{"compound": "cubic intermetallic RuCuAl2", "space_group": "Fm-3m", "method": "DFT-PBEsol", "K0 [GPa]": 175}